Si₃H₈(ad) → SiH₃SiH₂SiH₂(ad) + H(ad) on Co/Si-terminated CoSi(100) precovered with 8.5 × 10¹⁴ Cl atoms/cm², 1.17 nm² cell
functional: harmonic transition-state theory on optB88-vdW//rev-vdW-DF2
remark: the same calculation in rev-vdW-DF2 missed its lab check on clean surfaces' barriers; the surface itself rearranges; it may split as it lands; the layer rearranges into a higher form than its reference, and a lower one may exist
log10(kf/s⁻¹) at 200 °C: -1.4
log10(kf/s⁻¹) at 300 °C: 0.8
log10(kf/s⁻¹) at 400 °C: 2.4

Mo₃Si(110) surface reaction SiH₂I₂* → SiHI₂* + H* (Si-terminated slab, 8.9 at./nm² of preadsorbed Si), 1.35 nm² cell
functional: harmonic transition-state theory on r2SCAN+rVV10//rev-vdW-DF2
remark: the same calculation in rev-vdW-DF2 missed its lab check on clean surfaces' barriers; DFT didn't follow the whole path
log10(kf/s⁻¹) at 200 °C: 10.1
log10(kf/s⁻¹) at 300 °C: 10.4
log10(kf/s⁻¹) at 400 °C: 10.6
base-10 logarithm of the reactive sticking coefficient at 300 °C: -1.1

the reaction SiH* → H* + Si* on Rh(100)
functional: harmonic transition-state theory on r2SCAN+rVV10//rev-vdW-DF2
remark: the same calculation in rev-vdW-DF2 missed its lab check on barriers; the saddle is mainly another motion than the bond's breaking
log10(kf/s⁻¹) at 200 °C: 7.4
log10(kf/s⁻¹) at 300 °C: 8.4
log10(kf/s⁻¹) at 400 °C: 9.1
log10 of the reverse rate coefficient in s⁻¹ per surface site at 300 °C, for unit coverages of the reacting species: 5.7

reaction Ni(CH₂CHCH₂)₂* → Ni(CH₂CHCH₂)(CH₂CHCH)* + H* on Si-terminated NiSi₂(111) precovered with 2.6 N(CH₃)₂ per nm², 1.15 nm² cell
functional: harmonic transition-state theory on optB88-vdW//rev-vdW-DF2
remark: the same calculation in rev-vdW-DF2 missed its lab check on clean surfaces' barriers; may be too fast, as any rise to the separated fragments isn't counted
log10(kf/s⁻¹) at 200 °C: -0.5
log10(kf/s⁻¹) at 300 °C: 1.9
log10(kf/s⁻¹) at 400 °C: 3.5
log10 of the reactive sticking probability at 300 °C, assuming no blocking by the layer: 0.0

reaction Ru(dmpd)2* → Ru(CH3C(CH2)CHC(CH2)CH2)(dmpd)* + H* on Ru(10-15) precovered with 5.9 O per nm², 1.69 nm² cell, dmpd: 2,4-dimethylpentadienyl
functional: harmonic transition-state theory on rev-vdW-DF2
remark: this method missed its lab check on clean surfaces' barriers; the layer rearranges into a higher form than its reference, and a lower one may exist; the search may have missed a lower arrangement of the layer; may be too fast, as any rise to the separated fragments isn't counted
log10(kf/s⁻¹) at 200 °C: 8.4
log10(kf/s⁻¹) at 300 °C: 9.2
log10(kf/s⁻¹) at 400 °C: 9.7
log10 of the reactive sticking probability at 300 °C, assuming no blocking by the layer: 0.0

the reaction HCOOH* → COOH* + H* on Mo(321) precovered with 9.0 CO per nm², 1.11 nm² cell
functional: harmonic transition-state theory on RPBE//rev-vdW-DF2
remark: the surface itself rearranges; the layer has a lower arrangement that the search missed; the layer rearranges into a higher form than its reference, and a lower one may exist; the search may have missed a lower arrangement of the layer
log10(kf/s⁻¹) at 200 °C: 9.6
log10(kf/s⁻¹) at 300 °C: 10.1
log10(kf/s⁻¹) at 400 °C: 10.5

Al(C₂H₅)Cl₂* → AlCl₂* + C₂H₅* on Al-terminated Ni₂Al₃(101̄1)
functional: harmonic transition-state theory on rev-vdW-DF2
remark: this method missed its lab check on barriers
log10(kf/s⁻¹) at 200 °C: 3.5
log10(kf/s⁻¹) at 300 °C: 5.0
log10(kf/s⁻¹) at 400 °C: 6.1
log10 of the reverse rate coefficient in s⁻¹ per surface site at 300 °C, for unit coverages of the reacting species: 6.6
base-10 logarithm of the reactive sticking coefficient at 300 °C: 0.0

the reaction CF4* → CF3* + F* on Pt(111)
functional: harmonic transition-state theory on RPBE//rev-vdW-DF2
remark: the program warned about an electronic state
log10(kf/s⁻¹) at 200 °C: -17.5
log10(kf/s⁻¹) at 300 °C: -12.3
log10(kf/s⁻¹) at 400 °C: -8.6
log10 of the reverse rate coefficient in s⁻¹ per surface site at 300 °C, for unit coverages of the reacting species: -4.6
base-10 logarithm of the reactive sticking coefficient at 300 °C: -27.9

*CH₃NHC → *CH₂NHC + *H on the Co/Si-terminated CoSi₂(110) facet
functional: harmonic transition-state theory on optB88-vdW//rev-vdW-DF2
remark: the same calculation in rev-vdW-DF2 missed its lab check on barriers
log10(kf/s⁻¹) at 200 °C: 0.2
log10(kf/s⁻¹) at 300 °C: 2.3
log10(kf/s⁻¹) at 400 °C: 3.7
log10 of the reverse rate coefficient in s⁻¹ per surface site at 300 °C, for unit coverages of the reacting species: 5.3

the reaction CH2C(O)CHCC* → CHC(O)CHCC* + H* on Al/Ru-terminated RuAl(110)
functional: harmonic transition-state theory on RPBE//rev-vdW-DF2
log10(kf/s⁻¹) at 200 °C: 5.3
log10(kf/s⁻¹) at 300 °C: 6.7
log10(kf/s⁻¹) at 400 °C: 7.6
log10 of the reverse rate coefficient in s⁻¹ per surface site at 300 °C, for unit coverages of the reacting species: 7.2

reaction Me-amd* → CH3NC(CH2)NCH3* + H* on Al/Cu-terminated θ-CuAl2(101), Me-amd: N,N'-dimethylacetamidinate
functional: harmonic transition-state theory on r2SCAN+rVV10//rev-vdW-DF2
remark: the same calculation in rev-vdW-DF2 missed its lab check on barriers
log10(kf/s⁻¹) at 200 °C: 1.5
log10(kf/s⁻¹) at 300 °C: 3.4
log10(kf/s⁻¹) at 400 °C: 4.7
log10 of the reverse rate coefficient in s⁻¹ per surface site at 300 °C, for unit coverages of the reacting species: 7.1

reaction Si2Cl6* → 2 SiCl3* on Si-terminated C54-TiSi2(111) precovered with 5.1 I per nm², 1.36 nm² cell
functional: harmonic transition-state theory on rev-vdW-DF2
remark: this method missed its lab check on clean surfaces' barriers; the surface itself rearranges; the barrier may be too low, as DFT didn't follow the whole path; may be too fast, as any rise to the separated fragments isn't counted
log10(kf/s⁻¹) at 200 °C: -9.5
log10(kf/s⁻¹) at 300 °C: -5.5
log10(kf/s⁻¹) at 400 °C: -2.8
log10 of the reactive sticking probability at 300 °C, assuming no blocking by the layer: -18.6

detachment of the acac ligand from Al(C₂H₅)(acac)* on NiAl(100) (Al-terminated), acac: acetylacetonate
functional: harmonic transition-state theory on RPBE//rev-vdW-DF2
remark: the saddle has no imaginary mode on a rigid slab
log10(kf/s⁻¹) at 200 °C: 6.8
log10(kf/s⁻¹) at 300 °C: 8.0
log10(kf/s⁻¹) at 400 °C: 8.9
log10 of the reverse rate coefficient in s⁻¹ per surface site at 300 °C, for unit coverages of the reacting species: 5.6

CH₃CH₂OH* → CH₃CHOH* + H* on Ir(111) with 2.5 Me-amd per nm², 1.61 nm² cell, Me-amd: N,N'-dimethylacetamidinate
functional: harmonic transition-state theory on optB88-vdW//rev-vdW-DF2
remark: the same calculation in rev-vdW-DF2 missed its lab check on clean surfaces' barriers
log10(kf/s⁻¹) at 200 °C: 3.6
log10(kf/s⁻¹) at 300 °C: 5.2
log10(kf/s⁻¹) at 400 °C: 6.3
log10 of the reverse rate coefficient in s⁻¹ per surface site at 300 °C, for unit coverages of the reacting species: 5.7

reaction Ni(Me-amd)2* → Ni(CH3NC(CH3)NCH2)(Me-amd)* + H* on Ni/Si-terminated NiSi(111) precovered with 3.9 I per nm², 1.54 nm² cell, Me-amd: N,N'-dimethylacetamidinate
functional: harmonic transition-state theory on optB88-vdW//rev-vdW-DF2
remark: the same calculation in rev-vdW-DF2 missed its lab check on clean surfaces' barriers; the surface itself rearranges; the layer rearranges into a higher form than its reference, and a lower one may exist; an adsorbed state may be short-lived; it may split as it lands; the barrier may be far too high, as the path may not begin at the reactant's lowest pose; may be too fast, as any rise to the separated fragments isn't counted
log10(kf/s⁻¹) at 200 °C: -1.2
log10(kf/s⁻¹) at 300 °C: 1.1
log10(kf/s⁻¹) at 400 °C: 2.8

reaction Ni(tmeda)Cl2* → Ni(CH3N(CH3)CH2CHN(CH3)CH3)Cl2* + H* on Ni(111), tmeda: tetramethylethylenediamine
functional: harmonic transition-state theory on RPBE//rev-vdW-DF2
remark: may be bound too weakly, as this method favours another spin; the barrier may be far too high, as the path may not begin at the reactant's lowest pose; it probably has a faster way to split; only an estimate, as no saddle converged
log10(kf/s⁻¹) at 200 °C: -8.4
log10(kf/s⁻¹) at 300 °C: -4.8
log10(kf/s⁻¹) at 400 °C: -2.2
log10 of the reverse rate coefficient in s⁻¹ per surface site at 300 °C, for unit coverages of the reacting species: -5.2
base-10 logarithm of the reactive sticking coefficient at 300 °C: -20.1

the reaction SiBr2I* → SiBrI* + Br* on Mo/Si-terminated tetragonal MoSi2(110)
functional: harmonic transition-state theory on optB88-vdW//rev-vdW-DF2
remark: the same calculation in rev-vdW-DF2 missed its lab check on barriers
log10(kf/s⁻¹) at 200 °C: 11.9
log10(kf/s⁻¹) at 300 °C: 12.0
log10(kf/s⁻¹) at 400 °C: 12.0
log10 of the reverse rate coefficient in s⁻¹ per surface site at 300 °C, for unit coverages of the reacting species: 8.9

ScBr₃(ad) → ScBr₂(ad) + Br(ad) on Al/Sc-terminated Al₃Sc(111) precovered with 10.3 × 10¹⁴ H atoms/cm², 1.16 nm² cell
functional: harmonic transition-state theory on r2SCAN+rVV10//rev-vdW-DF2
remark: the same calculation in rev-vdW-DF2 missed its lab check on clean surfaces' barriers; the barrier may be too high, as the path starts above the reactants' lowest state; no saddle was found on the path; may be too fast, as any rise to the separated fragments isn't counted
log10(kf/s⁻¹) at 200 °C: 1.5
log10(kf/s⁻¹) at 300 °C: 3.7
log10(kf/s⁻¹) at 400 °C: 5.2
log10 of the reactive sticking probability at 300 °C, assuming no blocking by the layer: 0.0

elementary step SiHF₂* → SiHF* + F* on the Si-terminated ZrSi₂(021) surface, axes c < a < b
functional: harmonic transition-state theory on rev-vdW-DF2
remark: this method missed its lab check on barriers
log10(kf/s⁻¹) at 200 °C: 2.4
log10(kf/s⁻¹) at 300 °C: 4.2
log10(kf/s⁻¹) at 400 °C: 5.4
log10 of the reverse rate coefficient in s⁻¹ per surface site at 300 °C, for unit coverages of the reacting species: 3.9

the reaction NbI5* → NbI4* + I* on Si-terminated NbSi2(10-12) precovered with 5.2 I per nm², 1.53 nm² cell
functional: harmonic transition-state theory on RPBE//rev-vdW-DF2
remark: it may split as it lands; only an estimate, as no saddle converged; may be too fast, as any rise to the separated fragments isn't counted; the reactant is unbound in this method, so this means little
log10(kf/s⁻¹) at 200 °C: 13.0
log10(kf/s⁻¹) at 300 °C: 13.1
log10(kf/s⁻¹) at 400 °C: 13.1

adsorbed CH₃CCHCCH₂ → adsorbed CH₂CCHCCH₂ + adsorbed H on η2-CuAl(001) with Al/Cu termination, lattice axes labelled so that b < c < a
functional: harmonic transition-state theory on rev-vdW-DF2
remark: this method missed its lab check on barriers
log10(kf/s⁻¹) at 200 °C: 1.4
log10(kf/s⁻¹) at 300 °C: 3.3
log10(kf/s⁻¹) at 400 °C: 4.6
log10 of the reverse rate coefficient in s⁻¹ per surface site at 300 °C, for unit coverages of the reacting species: 5.9

F loss from WF₆* to give WF₅* and F* on the Si-terminated (112) facet of tetragonal-phase WSi₂ already carrying 7.2 H adatoms per nm², 1.24 nm² cell
functional: harmonic transition-state theory on optB88-vdW//rev-vdW-DF2
remark: the same calculation in rev-vdW-DF2 missed its lab check on clean surfaces' barriers; the layer rearranges into a higher form than its reference, and a lower one may exist; only an estimate, as no saddle converged; may be too fast, as any rise to the separated fragments isn't counted
log10(kf/s⁻¹) at 200 °C: 7.4
log10(kf/s⁻¹) at 300 °C: 8.2
log10(kf/s⁻¹) at 400 °C: 8.8

the reaction Al(C2H5)3* → Al(C2H5)2* + C2H5* on Al/Rh-terminated RhAl(110) precovered with 15.8 Rh per nm², 1.01 nm² cell
functional: harmonic transition-state theory on optB88-vdW//rev-vdW-DF2
remark: the same calculation in rev-vdW-DF2 missed its lab check on clean surfaces' barriers; an adsorbed state may be short-lived; it may split as it lands; may be too fast, as any rise to the separated fragments isn't counted
log10(kf/s⁻¹) at 200 °C: 11.9
log10(kf/s⁻¹) at 300 °C: 12.1
log10(kf/s⁻¹) at 400 °C: 12.2

reaction Pt(CH₂CHCH₂)₂* → Pt(CH₂CHCH₂)(CH₂CHCH)* + H* on Si-terminated PtSi(011) (axes b < a < c) precovered with 15.8 Si per nm², 1.58 nm² cell
functional: harmonic transition-state theory on r2SCAN+rVV10//rev-vdW-DF2
remark: the same calculation in rev-vdW-DF2 missed its lab check on clean surfaces' barriers; the surface itself rearranges; the layer rearranges into a higher form than its reference, and a lower one may exist; the search may have missed a lower arrangement of the layer; may be too fast, as any rise to the separated fragments isn't counted
log10(kf/s⁻¹) at 200 °C: -1.6
log10(kf/s⁻¹) at 300 °C: 0.9
log10(kf/s⁻¹) at 400 °C: 2.7
base-10 logarithm of the reactive sticking coefficient at 300 °C: 0.0

dissociation of adsorbed SiH₃Cl into adsorbed SiH₃ and adsorbed Cl on Ni-terminated δ-Ni₂Si(100), axes ordered b < a < c, at a CH₂CHCH₂ precoverage of 2.9 nm⁻², 1.05 nm² cell
functional: harmonic transition-state theory on RPBE//rev-vdW-DF2
remark: the layer rearranges into a higher form than its reference, and a lower one may exist; the barrier may be too high, as the path starts above the reactants' lowest state; the barrier may be too low, as DFT didn't follow the whole path
log10(kf/s⁻¹) at 200 °C: -0.3
log10(kf/s⁻¹) at 300 °C: 1.9
log10(kf/s⁻¹) at 400 °C: 3.5
log10 of the reverse rate coefficient in s⁻¹ per surface site at 300 °C, for unit coverages of the reacting species: 1.7

the reaction SiCl4* → SiCl3* + Cl* on Si-terminated IrSi(011) (axes b < a < c) precovered with 19.1 Ir per nm², 1.57 nm² cell
functional: harmonic transition-state theory on rev-vdW-DF2
remark: this method missed its lab check on clean surfaces' barriers; the surface itself rearranges; may be too fast, as any rise to the separated fragments isn't counted
log10(kf/s⁻¹) at 200 °C: 9.8
log10(kf/s⁻¹) at 300 °C: 10.2
log10(kf/s⁻¹) at 400 °C: 10.5

the reaction Hf(N(CH3)2)4(NH)* → Hf(N(CH3)2)3(NH)* + N(CH3)2* on Hf/N-terminated HfN(100)
functional: harmonic transition-state theory on optB88-vdW//rev-vdW-DF2
remark: the same calculation in rev-vdW-DF2 missed its lab check on barriers
log10(kf/s⁻¹) at 200 °C: 7.0
log10(kf/s⁻¹) at 300 °C: 8.1
log10(kf/s⁻¹) at 400 °C: 8.9
log10 of the reverse rate coefficient in s⁻¹ per surface site at 300 °C, for unit coverages of the reacting species: 2.5